The reaction SiH3CH3(g) → SiH2CH3* + H* (dissociative adsorption) at two neighbouring top atoms (bare Si and bare Si) on otherwise H-covered 4H-SiC(0001) (0.98 nm² cell) was studied in r2SCAN+rVV10, where its d(Si-Si) of the new bond, product equals 2.41 angstrom and its d(H-Si) of the new bond, product equals 1.49 angstrom.